According to DFT (r2SCAN), Au4YCs (P6/mmm) has a net magnetization of 0.00 μB per atom.
According to r2SCAN+rVV10, TiThSb (I4/mmm) has a net magnetization of 0.00 μB per atom.
At the DFT (PBEsol) level, GaCsF4 (Pmmn) shows a net magnetization of 0.00 μB per atom.
At the DFT (r2SCAN) level, Ta3Ge4Si2 (C222) shows a net magnetization of 0.00 μB per atom.